Calculated properties

Calculations on the gas-phase silylation ScBr3 + Si2H6 → Sc(SiH3)Br2 + SiH3Br with transition-state theory with Eckart tunneling on PBE0-D3(BJ)//ωB97X-D3(BJ) (remark: not checked against measurements) yield a log10 of the rate constant in cm³ molecule⁻¹ s⁻¹ (100 °C, high-pressure limit) of -27.7, a log10 of the rate constant in cm³ molecule⁻¹ s⁻¹ (200 °C, high-pressure limit) of -24.0, a log10 of the rate constant in cm³ molecule⁻¹ s⁻¹ (300 °C, high-pressure limit) of -22.1 and a log10 of the rate constant in cm³ molecule⁻¹ s⁻¹ (400 °C, high-pressure limit) of -20.9.